DFT results

A surface Hf atom (bonded to 6 O; 3.3 Å below the surface's top heavy atom; one of 4 alike) of a-HfO2 with OH coverage of 6.7 nm⁻² was studied in HSE06 ΔSCF on r²SCAN+rVV10 geometries (remark: its lab check passed, but had no case like this; one small patch, and a learned potential made the glass; less sure for a transition metal in a compound), where its Hf 4f7/2 binding energy shift relative to the substrate peak equals 0.28 eV.